Simulation summary

Q: What does DFT-r2SCAN give for an O vacancy holding one H in amorphous In-Ga-Zn oxide (In:Ga:Zn = 2:1:2) (charge +1, with H bonded to Zn at 1.60 Å, In at 2.18 Å, and 2.60 Å from the nearest O) (remark: a learned potential made the glass; this method's wavenumbers just missed their lab check)?
A: The highest-frequency H vibrational mode (harmonic) is 1618 cm^-1 and the net Bader charge of H is -0.46 e.

Task: estimate the DFT-r2SCAN result for substitutional H on an O site (H_O) in low-density amorphous InGaZnO4 (5.53 g/cm³) (q = +1, H–In = 1.73 Å, nearest O at 2.27 Å from H) (remark: a learned potential made the glass; this method's wavenumbers just missed their lab check).
Answer: highest-frequency H vibrational mode (harmonic) 1763 cm^-1 and net Bader charge of H -0.33 e

Task: estimate the DFT-r2SCAN result for interstitial H in amorphous In-Zn oxide (In:Zn = 1:3) (charge -1, with H bonded to Zn at 1.61 Å, Zn at 1.65 Å, and 2.27 Å from the nearest O) (remark: a learned potential made the glass; this method's wavenumbers just missed their lab check).
Answer: highest-frequency H vibrational mode (harmonic) 1757 cm^-1 and net Bader charge of H -0.42 e

Task: estimate the DFT-r2SCAN result for hydrogen interstitial (H_i) in a-In-Ga-Zn-O with In:Ga:Zn = 1:1:2 (-1 charge state, H–Ga and H–In bond lengths 1.72 and 1.88 Å, shortest H···O distance 2.46 Å) (remark: a learned potential made the glass; this method's wavenumbers just missed their lab check).
Answer: highest-frequency H vibrational mode (harmonic) 1675 cm^-1 and net Bader charge of H -0.46 e

Q: What does DFT-r2SCAN give for H_O in a-InGaO (In:Ga = 2:1) (+1 charge state, H–Ga and H–In bond lengths 1.61 and 2.09 Å, shortest H···O distance 2.52 Å) (remark: a learned potential made the glass; this method's wavenumbers just missed their lab check)?
A: The highest-frequency H vibrational mode (harmonic) is 1787 cm^-1 and the net Bader charge of H is -0.47 e.

Q: What does DFT-r2SCAN give for H_O in a-InZnO (In:Zn = 2:1) (-1 charge state, H–Zn and H–In bond lengths 1.74 and 1.95 Å, shortest H···O distance 2.47 Å) (remark: a learned potential made the glass; this method's wavenumbers just missed their lab check)?
A: The highest-frequency H vibrational mode (harmonic) is 1298 cm^-1 and the net Bader charge of H is -0.47 e.

Task: estimate the DFT-r2SCAN result for hydrogen interstitial (H_i) in a-In-Ga-Zn-O with In:Ga:Zn = 1:3:6 (Zn–H–Zn bridge in charge state -1, bonds of 1.57 and 1.85 Å, min. H···O separation 2.46 Å) (remark: a learned potential made the glass; this method's wavenumbers just missed their lab check).
Answer: highest-frequency H vibrational mode (harmonic) 1752 cm^-1 and net Bader charge of H -0.42 e

Task: estimate the DFT-r2SCAN result for interstitial H in amorphous In-Ga oxide (In:Ga = 3:1) (charge -1, with H bonded to In at 1.79 Å, In at 1.88 Å, and 2.51 Å from the nearest O) (remark: a learned potential made the glass; this method's wavenumbers just missed their lab check).
Answer: highest-frequency H vibrational mode (harmonic) 1749 cm^-1 and net Bader charge of H -0.42 e

Q: What does DFT-r2SCAN give for H interstitial in an amorphous In-Ga mixed oxide (In:Ga = 1:2 by moles of metal) (-1 charge state, H–Ga and H–In bond lengths 1.62 and 2.07 Å, shortest H···O distance 2.32 Å) (remark: a learned potential made the glass; this method's wavenumbers just missed their lab check)?
A: The highest-frequency H vibrational mode (harmonic) is 1739 cm^-1 and the net Bader charge of H is -0.48 e.

Task: estimate the DFT-r2SCAN result for hydrogen-occupied oxygen vacancy (one H) in a-In-Ga-Zn-O, metal atomic ratio In:Ga:Zn = 1:3:2 (q = -1, H–Ga = 1.58 Å, nearest O at 2.57 Å from H) (remark: a learned potential made the glass; this method's wavenumbers just missed their lab check).
Answer: highest-frequency H vibrational mode (harmonic) 1802 cm^-1 and net Bader charge of H -0.45 e

Q: What does DFT-r2SCAN give for an O vacancy holding one H in amorphous In-Ga-Zn oxide (In:Ga:Zn = 1:1:4) (charge +1, with H bonded to Zn at 1.69 Å, Zn at 1.77 Å, In at 2.34 Å, and 2.73 Å from the nearest O) (remark: a learned potential made the glass; this method's wavenumbers just missed their lab check)?
A: The highest-frequency H vibrational mode (harmonic) is 1373 cm^-1 and the net Bader charge of H is -0.47 e.

Task: estimate the DFT-r2SCAN result for H interstitial in an amorphous In-Sn mixed oxide (In:Sn = 9:1 by moles of metal) (charge: -1, H–In bonds: 1.89 Å, 2.27 Å, 2.34 Å, H to nearest O: 2.46 Å) (remark: a learned potential made the glass; this method's wavenumbers just missed their lab check).
Answer: highest-frequency H vibrational mode (harmonic) 1333 cm^-1 and net Bader charge of H -0.46 e

Task: estimate the DFT-r2SCAN result for hydrogen-occupied oxygen vacancy (one H) in a-In-Ga-Zn-O, metal atomic ratio In:Ga:Zn = 5:1:3 (-1 charge state, H–Zn and H–In bond lengths 1.66 and 2.07 Å, shortest H···O distance 2.56 Å) (remark: a learned potential made the glass; this method's wavenumbers just missed their lab check).
Answer: highest-frequency H vibrational mode (harmonic) 1471 cm^-1 and net Bader charge of H -0.49 e

Task: estimate the DFT-r2SCAN result for an O vacancy holding one H in amorphous Ga-Zn oxide (Ga:Zn = 2:1) (charge -1, with H bonded to Ga at 1.56 Å, and 2.60 Å from the nearest O) (remark: a learned potential made the glass; this method's wavenumbers just missed their lab check).
Answer: highest-frequency H vibrational mode (harmonic) 1938 cm^-1 and net Bader charge of H -0.43 e

Q: What does DFT-r2SCAN give for an O vacancy holding one H in amorphous In-Ga-Zn oxide (In:Ga:Zn = 2:3:1) (charge +1, with H bonded to Ga at 1.60 Å, In at 1.92 Å, and 2.43 Å from the nearest O) (remark: a learned potential made the glass; this method's wavenumbers just missed their lab check)?
A: The highest-frequency H vibrational mode (harmonic) is 1957 cm^-1 and the net Bader charge of H is -0.47 e.

Q: What does DFT-r2SCAN give for H_O in a-InZnO (In:Zn = 1:5) (q = -1, H–In = 1.73 Å, nearest O at 2.90 Å from H) (remark: a learned potential made the glass; this method's wavenumbers just missed their lab check)?
A: The highest-frequency H vibrational mode (harmonic) is 1714 cm^-1 and the net Bader charge of H is -0.40 e.

Task: estimate the DFT-r2SCAN result for H_O in a-SnZnO (Sn:Zn = 1:2) (+1 charge state, H–Zn and H–Sn bond lengths 1.74 and 1.87 Å, shortest H···O distance 2.64 Å) (remark: a learned potential made the glass; this method's wavenumbers just missed their lab check).
Answer: highest-frequency H vibrational mode (harmonic) 1339 cm^-1 and net Bader charge of H -0.40 e

Q: What does DFT-r2SCAN give for hydrogen interstitial (H_i) in a-In-Ga-Zn-O with In:Ga:Zn = 3:1:2 (-1 charge state, H–Ga and H–In bond lengths 1.77 and 1.83 Å, shortest H···O distance 2.29 Å) (remark: a learned potential made the glass; this method's wavenumbers just missed their lab check)?
A: The highest-frequency H vibrational mode (harmonic) is 1501 cm^-1 and the net Bader charge of H is -0.44 e.

Q: What does DFT-r2SCAN give for H interstitial in an amorphous In-Ga mixed oxide (In:Ga = 1:1 by moles of metal) (Ga–H–Ga bridge in charge state -1, bonds of 1.61 and 1.97 Å, min. H···O separation 2.42 Å) (remark: a learned potential made the glass; this method's wavenumbers just missed their lab check)?
A: The highest-frequency H vibrational mode (harmonic) is 1713 cm^-1 and the net Bader charge of H is -0.45 e.

Q: What does DFT-r2SCAN give for H_O in a-InZnO (In:Zn = 1:1) (Zn–H–Zn bridge in charge state +1, bonds of 1.63 and 1.76 Å, min. H···O separation 2.66 Å) (remark: a learned potential made the glass; this method's wavenumbers just missed their lab check)?
A: The highest-frequency H vibrational mode (harmonic) is 1630 cm^-1 and the net Bader charge of H is -0.44 e.

Task: estimate the DFT-r2SCAN result for H interstitial in an amorphous In-Ga mixed oxide (In:Ga = 1:5 by moles of metal) (q = -1, H–Ga = 1.53 Å, nearest O at 2.43 Å from H) (remark: a learned potential made the glass; this method's wavenumbers just missed their lab check).
Answer: highest-frequency H vibrational mode (harmonic) 2072 cm^-1 and net Bader charge of H -0.40 e

Task: estimate the DFT-r2SCAN result for hydrogen interstitial (H_i) in a-In-Ga-Zn-O with In:Ga:Zn = 2:1:3 (Zn–H–Zn bridge in charge state -1, bonds of 1.66 and 1.69 Å, min. H···O separation 2.54 Å) (remark: a learned potential made the glass; this method's wavenumbers just missed their lab check).
Answer: highest-frequency H vibrational mode (harmonic) 1601 cm^-1 and net Bader charge of H -0.45 e

Task: estimate the DFT-r2SCAN result for hydrogen interstitial (H_i) in amorphous In2O3 (q = -1, H–In = 1.85 Å, nearest O at 2.70 Å from H) (remark: a learned potential made the glass; this method's wavenumbers just missed their lab check).
Answer: highest-frequency H vibrational mode (harmonic) 1365 cm^-1 and net Bader charge of H -0.47 e

Task: estimate the DFT-r2SCAN result for hydrogen interstitial (H_i) in a-In-Ga-Zn-O with In:Ga:Zn = 2:2:1 (-1 charge state, H–Ga and H–In bond lengths 1.82 and 1.86 Å, shortest H···O distance 2.20 Å) (remark: a learned potential made the glass; this method's wavenumbers just missed their lab check).
Answer: highest-frequency H vibrational mode (harmonic) 1440 cm^-1 and net Bader charge of H -0.43 e